Simulation summary

When Lu4AsTe3 (space group Cmmm, No. 65) (at p = 0.5 GPa) is calculated with r2SCAN meta-GGA, the mean density of states in a window of roughly ±0.2 eV centred on E_F is 0.378 states/eV per atom.
When YGaS3 (space group Pnma) is calculated with GGA-PBEsol, the hole conductivity effective mass (directional harmonic mean) is 0.521 m_e.
We ran PET-OMat-S (machine-learned potential) on CoMo2Si2 (space group C2/m) (remark: without LO-TO splitting) and found that its maximum zone-center phonon frequency (no LO-TO splitting) is 510 cm⁻¹.
When Ni7Nb2 (space group C2/m, No. 12) ([100]–[010] shear strain: +4.5%) is calculated with GGA-PBEsol, the mean density of states in a window of roughly ±0.2 eV centred on E_F is 0.766 states/eV per atom, the energy relative to the unstrained structure is 8.814 meV atom⁻¹ and the tangential stress is 5.320 GPa.
We ran r2SCAN meta-GGA on ZrPdGe (space group P63mc) and found that its bulk modulus B_0 is 143 GPa.
When NiV3TiZr (space group R3m, No. 160) is calculated with r2SCAN meta-GGA, the D_calc is 6.476 g/cc, the average distance from each atom to its closest neighbor is 2.626 Å, the lattice constant a is 4.953 Å, the cell length c is 12.69 Å and the mean bond length between the Ni site and its 6 nearest neighbours is 2.553 Å.
We ran GGA-PBEsol on cubic perovskite NbKO3 and found that its lowest photon energy hν with α ≥ 10 μm⁻¹ is 2.406 eV, its 589 nm reflectivity is 24.15 %, its real refractive index (589 nm) is 2.932, its imaginary part of the refractive index at 589 nm is 0.026 and its real refractive index (193 nm) is 1.816. In experiments on NbKO3 (Amm2), the refractive index is 2.2912 (single crystal, at 600 nm).
We ran MGGAC on CsCl-type RhMn and found that its 589 nm reflectivity is 55.53 %, its real refractive index (589 nm) is 2.329, its imaginary part of the refractive index at 589 nm is 3.141, its real refractive index (193 nm) is 0.841 and its imaginary part of the refractive index at 193 nm is 2.200.
When Hf5C4O (space group R-3m, No. 166) is calculated with optB88-vdW (remark: doubtful: it includes the strain energy of another functional's geometry), the enthalpy of formation is -1.46 eV atom⁻¹.
We ran GGA-PBEsol on MnMoTa2 (space group Fm-3m, No. 225) and found that its lowest optical phonon frequency at Γ (imaginary shown as negative) is 168.1 cm⁻¹.
We ran GGA-PBEsol on NiAs-type BaO (space group P6_3/mmc, No. 194) (remark: doubtful) and found that its hole conductivity effective mass (directional harmonic mean) is 1.099 m_e.
We ran HSE06 hybrid DFT on Ge3Sn4C5 (space group P3m1, No. 156) and found that its computed bandgap energy is 0.00 eV.
We ran r2SCAN+D3(BJ) on ZrS3 (space group Cmcm) (+1.5% uniaxial strain along [001]) and found that its computed bandgap energy is 1.29 eV. In the lab, unstrained ZrS3 (monoclinic, P21/m) shows an optical gap of 2.17 eV (single crystal, optical transmission).
When PdCo4Sc5 (space group P4/mmm, No. 123) is calculated with vdW-DF2, the mean density of states in a window of roughly ±0.2 eV centred on E_F is 0.548 states/eV per atom.
When MgCa3O (space group Pm-3m, No. 221) is calculated with MACE-MPA-0 (machine-learned potential), the enthalpy of formation is -1.17 eV atom⁻¹.
When CaCoRuGe2 (space group I-4m2) (+2.4% uniaxial strain along [001], other dimensions held) is calculated with r2SCAN meta-GGA, the average distance from each atom to its closest neighbor is 2.549 Å, the minimum distance from Ca to its nearest neighbors is 3.213 Å and the longest Ca bond length in the first coordination shell is 3.320 Å.
When NbW2S2Se2Te2 (space group P3m1, No. 156) is calculated with rev-vdW-DF2, the atomic volume is 21.9 Å^3/atom.
We ran r2SCAN+D3(BJ) on Na2CsAs (space group R3m, No. 160) and found that its computed E_g^dir is 0.346 eV.
We ran GGA-PBEsol on InCuF4 (space group P-43m, No. 215) (at p = 4 GPa) and found that its atomic volume is 15.6 Å^3/atom.
When Zr2TaMn3 (space group P4/mmm) (on the lattice of Ti2TaMn3) is calculated with r2SCAN meta-GGA (remark: doubtful), the max. atomic spin moment m_s is 1.099 μB.
We ran GGA-PBEsol on Co2Ir3Mo (space group C2/m, No. 12) and found that its lowest optical phonon frequency at Γ (imaginary shown as negative) is 111.2 cm⁻¹.
We ran rev-vdW-DF2 on HgCl2 (space group Pnma, No. 62) (+1.5% equibiaxial strain in (100)) and found that its computed E_g^dir is 2.698 eV. Experimentally, unstrained HgCl2 (Pnma) has a band gap of 4.4 eV.
We ran HSE06 hybrid DFT on PdMnP (space group P-62m, No. 189) (↑↑↓ spin order) (remark: doubtful: the result may owe much to the strain of another method's geometry) and found that its relative total energy (ferromagnetic start = 0) is 57.60 meV per Mn atom.
We ran HSE06 hybrid DFT on Sn6Cd2TeSe7 (space group I4/mmm) (on the lattice of Sn6Ge2TeSe7) and found that its computed bandgap energy is 0.00 eV.